DFT results

Q: What does harmonic transition-state theory on rev-vdW-DF2 give for the reaction Ti(C6H6)* → Ti* + C6H6* on Si-terminated C54-TiSi2(111) (remark: this method missed its lab check on barriers; only an estimate, as no saddle converged)?
A: The log10 of the forward rate constant in s⁻¹ (200 °C) is -2.8, the log10 of the forward rate constant in s⁻¹ (300 °C) is 0.0, the log10 of the forward rate constant in s⁻¹ (400 °C) is 2.0 and the log10 of the backward rate constant in s⁻¹ (300 °C, per site at unit coverages) is 11.8.

Task: estimate the PBE0-D3(BJ)//ωB97X-D3(BJ) result for dissociative ionization of gas-phase SiHClBrI by electron impact to give SiHClI⁺ + Br + 2e⁻ (remark: not checked against measurements).
Answer: thermochemical threshold energy at 0 K 11.44 eV

Task: estimate the PBEsol ΔSCF on HSE06 geometries result for an O atom (bonded to 3 Al at 1.74 to 1.87 Å; 3.6 Å from the defect's centre; 2.9 Å into the amorphous Al2O3 from the interface at the Ga face (0001) of GaN) at an O vacancy (charge +2; 2.7 Å into the amorphous Al2O3 from the interface at the Ga face (0001) of GaN) in a stack of Al2O3 on GaN(0001) (remark: atoms' shifts narrowly missed their lab check; one small model of the interface; the glass has partly ordered; includes a wider rearrangement of the stack; atoms move off their sites).
Answer: core-level O 1s binding-energy shift (relative to the same atom without the defect) 1.10 eV, initial-state part of the O 1s shift (relative to the same atom without the defect) 1.14 eV and final-state (screening) part of the O 1s shift (relative to the same atom without the defect) -0.04 eV

Task: estimate the r²SCAN with HSE06 band edges result for the Mo_Si defect in 3C-SiC (F-43m) (best-case growth conditions for incorporation, μ_Mo = -0.3 eV and μ_Si = -0.57 eV with the elemental standard states as zero) (remark: not checked against measurements).
Answer: formation energy with Fermi level at valence band top (charge +2) 1.28 eV, formation energy with Fermi level at valence band top (charge +1) 2.17 eV, formation energy with Fermi level at valence band top (charge 0) 3.62 eV and formation energy with Fermi level in mid gap 3.28 eV

Task: estimate the transition-state theory on optB88-vdW//r²SCAN+rVV10 result for the reaction O-[C4H12NSi]* + Hf(NO3)4 → O-Hf(NO3)3* + [C4H12NSi]NO3 at a full inhibitor layer of bis(dimethylamino)dimethylsilane (bound by SiMe2(NMe2)2 + H* → SiC4H12N* + C2H7N; 2.1 per nm²), less one molecule per cell, on amorphous SiO2 surface bearing 4.1 OH groups per nm² (in-plane cell area 1.45 nm², pressure of the gas 10 Pa) (remark: not checked against measurements; one patch of a glass that a learned potential made; the reference layer relaxed to a lower form; the slab has a lower form; with estimated vibrations).
Answer: log10 of the net rate per site in s⁻¹, ignoring competing reactions (150 °C) -14.3, log10 of the net rate per site in s⁻¹, ignoring competing reactions (250 °C) -12.1 and log10 of the net rate per site in s⁻¹, ignoring competing reactions (350 °C) -10.5

Task: estimate the ωB97X-D3(BJ) result for gaseous [(NbCl5)2]⁺ (doublet, cation of: niobium pentachloride dimer).
Answer: zero-point energy 0.422 eV

Task: estimate the r²SCAN+rVV10//rev-vdW-DF2 result for SiI3N(C(CH3)(NCH3))(CH3) adsorbed on Co/Si-terminated CoSi(100) (remark: the same calculation in rev-vdW-DF2 missed its lab check on binding energies; a lower, chelated state may have been missed; some starts fell apart, so it may be short-lived; the slab's lower magnetic state isn't used).
Answer: harmonic free energy of adsorption at 10 Pa (200 °C) -0.55 eV, harmonic free energy of adsorption at 10 Pa (300 °C) -0.19 eV and harmonic free energy of adsorption at 10 Pa (400 °C) 0.16 eV

Task: estimate the LDA result for AlN (wurtzite), Y content 25% of all cation sites, adjacent basal planes filled in turn by Y (Al36Y12N48 supercell, cell shape and volume relaxed to zero stress) (remark: the cell is held, and may deform if free).
Answer: static permittivity perpendicular to c (at fixed strain) 10.98 and static permittivity along c (at fixed strain) 10.75

Q: What does PBEsol on r²SCAN geometries give for interstitially incorporated Y in amorphous Si4O5N2 (total charge +2, E_F halfway between the band edges, sample mean over cells with the metal at each cell's lowest-energy site) (remark: not checked against measurements; a learned potential made the glass)?
A: The solution energy (against bulk Y) is -0.21 eV and the solution energy (against a free Y atom) is -4.83 eV.

Task: estimate the optB88-vdW//rev-vdW-DF2 result for adsorbed AlF2I on Al/Ir-terminated IrAl(110) (remark: the same calculation in rev-vdW-DF2 missed its lab check on binding energies; a pose with a barely broken bond is lower; some starts fell apart, so it may be short-lived).
Answer: harmonic free energy of adsorption at 10 Pa (200 °C) -1.28 eV, harmonic free energy of adsorption at 10 Pa (300 °C) -1.01 eV and harmonic free energy of adsorption at 10 Pa (400 °C) -0.74 eV

Q: What does optB88-vdW//r²SCAN+rVV10 give for the reaction SiH4 → SiH3* + H* on clean Ge(100)-p(2×2) with buckled dimers (1.28 nm² supercell) (remark: not checked against measurements)?
A: The reaction energy (from the separated reactants to the adsorbed products) is -1.18 eV.

Task: estimate the r²SCAN+rVV10//rev-vdW-DF2 result for the cleavage of one Al–Cl bond in adsorbed Al(N(CH3)2)Cl2 to give adsorbed Al(N(CH3)2)Cl and Cl on Al-terminated RuAl(100) (remark: this method puts whole depositions too far uphill).
Answer: reaction energy (each species adsorbed separately) 0.69 eV

Task: estimate the LAK on r²SCAN geometries result for an O atom (bonded to 3 In and 1 Ga; 3.12 Å from the defect) at interstitial H (charge -1; as a hydroxyl; nearest metals Zn at 2.6 Å, In at 2.7 Å, In at 2.7 Å, In at 2.7 Å and In at 2.9 Å) in amorphous InGaZnO4 cooled from the melt at 270 K/ps (remark: such values missed their lab check; a learned potential made the glass; it may ionize in a larger cell; metals trap two of the electrons, and in HSE06 such forms are almost never as stable as charge +1).
Answer: quadrupole coupling C_Q of ¹⁷O 2.74 MHz

Task: estimate the RPBE//rev-vdW-DF2 result for the molybdenum film growth reaction Mo(PF3)6(g) + 18 CH3CH2OH(g) → Mo(s) + 18 CH3CHO(g) + 6 PH3(g) + 18 HF(g) (remark: this method missed its lab check, putting depositions too far uphill).
Answer: electronic reaction energy 21.86 eV, reaction free energy with each gas at 1 bar (200 °C) 1.12 eV, reaction free energy with each gas at 1 bar (300 °C) -2.44 eV and reaction free energy with each gas at 1 bar (400 °C) -6.01 eV

Q: What does r²SCAN+rVV10 give for polar orthorhombic Hf0.5Zr0.5O2 (space group 29) with a cation-site Ti fraction of 6.25% ((001)-oriented film at +1% epitaxial strain, biaxial, one Hf15Zr15Ti2O64 special quasirandom structure, uniform switching through the t-phase) (remark: not checked against measurements; the tetragonal structure is distorted)?
A: The energy of the reversed state relative to the start, with the dopants left in place is 2.6 meV per formula unit and the spontaneous polarization (half the charge switched along c) is 48.5 μC/cm².

Q: What does r²SCAN+rVV10 give for Pca2₁ HfO2 with 12.5% Y on cation sites, compensated by vacancies on 3.12% of O sites ((111) growth plane, +2% biaxial strain, disorder represented by a single quasi-random Hf28Y4O62 supercell) (remark: not checked against measurements)?
A: The mean static permittivity (at fixed strain) is 26.1, the static permittivity normal to the film (at fixed strain) is 26.2, the mean optical permittivity is 4.58, the static permittivity along the long axis a (at fixed strain) is 21.3, the static permittivity along b (at fixed strain) is 26.4 and the static permittivity along the polar axis c (at fixed strain) is 30.5.